DFT results

a search for hops corrected in HSE06 (with a learned potential, which alone relaxed some or all structures) predicts that CaMn2F6 (P-31m) (ion: F, by: vacancy, directions: 3) (remark: here with no correction for the supercell's size) has a HSE06 hybrid-functional 3D percolation barrier for fluorine vacancy hopping of 0.63 eV.